Calculated properties

We ran rev-vdW-DF2 on the band of the antisymmetric N-C stretch of CH3 bonded to N (3 modes per cell) at the reacting site after the step O-H* + Hf(NMe2)4 → O-Hf(NMe2)3* + HNMe2 on hydroxylated MgO(111) with 13.1 bridging OH groups per nm² (0.9 nm² cell) (remark: not checked against measurements; the product may have lower forms) and found that its per-cell infrared absorption intensity for light polarized normal to the surface is 7.0 km/mol.

When an O atom (bonded to 2 Ga and 1 Zn at 1.83 to 1.93 Å) in amorphous In-Ga-Zn-O (In:Ga:Zn = 2:3:1) (defect-free, quenched sample 7) is calculated with HSE06 on r2SCAN geometries (remark: such values missed their lab check; a learned potential made the glass), the C_Q(¹⁷O) is 5.09 MHz.

We ran RPBE on rescaled PBEsol geometries on adsorbed F* on the (110) facet of ruthenium monoaluminide (RuAl) (space group No. 221) (unreconstructed, with the step along [1-11], on the vicinal (5 4 -1) surface with terraces 10.9 Å wide, one F per 10.3 Å of step, with F at the step, bonded to 1 Al of the step's edge and 1 Ru of the step's edge) (remark: not checked against measurements) and found that its energy relative to the best terrace site, lower of 2 distinct values is -0.67 eV and its energy relative to the most stable terrace site (higher of 2 distinct values) is -0.61 eV.

We ran RPBE//rev-vdW-DF2 on CHN(CH)CH2CHN adsorbed on Co/Si-terminated CoSi2(110) (remark: the same calculation in rev-vdW-DF2 missed its lab check) and found that its formation energy w.r.t. CH₄(g) + NH₃(g) + H₂(g) is 7.30 eV.

We ran RPBE//rev-vdW-DF2 on the dissociation of adsorbed Si₃H₈ into adsorbed SiH₃SiH₂SiH₂ and H on CH₂CHCH₂-precovered Co/Si-terminated CoSi(100) (3.4 CH₂CHCH₂/nm²) (1.17 nm² cell) (remark: the layer rearranges into a higher form than its reference, and a lower one may exist; the clean surface's value is doubtful; the top lies below the separated reactants or products) and found that its ETS(covered) − ETS(clean), both relative to the gas phase is 2.32 eV.

We ran harmonic transition-state theory on RPBE//rev-vdW-DF2 on the reaction MoCp2Cl2* → Mo(cyclo[CCHCHCHCH])CpCl2* + H* on Mo(110) precovered with 3.4 C2H5 per nm² (1.75 nm² cell) (remark: an adsorbed state may be short-lived; it may split as it lands; may be too fast, as any rise to the separated fragments isn't counted; further bonds break past the saddle) and found that its lg(k_fwd/s⁻¹) at 200 °C is 8.7, its lg(k_fwd/s⁻¹) at 300 °C is 9.3 and its lg(k_fwd/s⁻¹) at 400 °C is 9.8.

When the W–Lu complex (W_Hf–Lu_Hf) in monoclinic hafnium dioxide (in its lowest form at each charge) is calculated with DD-r2SCAN (remark: the supercell may bias an open shell's anisotropy; not checked against measurements), the change in formation energy per unit tensile biaxial strain in the (001) plane for charge state -1 with the Fermi level at the valence band maximum is -78 meV/% and the dE_f/dε (uniaxial stress ∥ [100], tensile ε > 0, q = -1, EF = E_VBM) is -68 meV/%.

We ran ωB97M-V//ωB97X-D3(BJ) on the gas-phase abstraction Si(CH3)3(N(CH3)2) + O → Si(CH3)3(N(CH2)(CH3)) + OH (remark: this method missed its lab check on activation energies) and found that its enthalpic barrier at 298 K from infinitely separated reactants along the triplet reaction path is -8.3 kJ mol⁻¹.

When the reaction NH* → H* + N* on Sc/Si-terminated ScSi(010) (axes c < a < b) is calculated with harmonic transition-state theory on optB88-vdW//rev-vdW-DF2 (remark: the same calculation in rev-vdW-DF2 missed its lab check on barriers), the log₁₀(k_−1/s⁻¹), reverse step, per site with θ = 1 for each reacting adsorbate, T = 300 °C is 1.2.

We ran PBEsol on the band of the In-O stretch of O bonded to Ga, In and Sn (mixed with the Sn-O stretch of O bonded to Ga, In and Sn; one mode per cell) at the reacting site before the step O-SnMe3* + H2O → O-SnMe2(OH)* + CH4 (earlier: SnMe4 binds at O-H and loses Me as CH4) on amorphous InGaZnO4 with 6.9 OH per nm² (1.2 nm² cell) (remark: such values missed their lab check in r2SCAN+rVV10; one small patch, and a learned potential made the glass) and found that its harmonic frequency is 509 cm-1.

When an O atom (bonded to 3 In; 2.95 Å from the defect) at an O vacancy (charge +2; the missing O was bonded to 2 In and 1 Ga; nearest metals Ga at 2.1 Å, In at 2.3 Å, In at 2.4 Å, In at 3.4 Å and In at 3.6 Å) in amorphous indium gallium oxide with an atomic In:Ga ratio of 2:1 is calculated with r2SCAN (remark: such values missed their lab check; a learned potential made the glass), the C_Q(¹⁷O) is 5.97 MHz and the EFG asymmetry parameter η is 0.41.

When an ordered monolayer of the sulfonic acid C10H5F17O3S (R-SO3H → RSO3* + H*, R = 1H,1H,2H,2H-perfluorodecyl, H* on a surface anion) on bare monoclinic ZrO2(001) is calculated with BEEF-vdW on rev-vdW-DF2 geometries (remark: this kind of calculation missed its lab check; at one density or more, includes a rearrangement of the surface), the SAM packing density with the lowest energy per adsorbate (1.86 vs 2.48 vs 3.73) is 1.86 molecules/nm².